DFT results

Q: What does DFT-PBEsol give for Sr2SnPbO6 [I4/m] (remark: doubtful)?
A: The reciprocal of the direction-averaged inverse hole effective mass is 2.388 mₑ.